Simulation summary

reaction Ag(PH3)(g) → Ag(g) + PH3(g) by ωB97M-V//ωB97X-D3(BJ) (remark: not checked against measurements) → bond dissociation energy at 0 K 0.16 eV
polar Pca21 HfO2 containing 6.25 Y atoms per 100 cation sites and 1.56 compensating vacancies per 100 O sites (dopants successively filling adjacent cation sheets normal to [001]), fully relaxed Hf30Y2O63 supercell by GGA-PBEsol (remark: not checked against measurements) → mean optical permittivity 5.07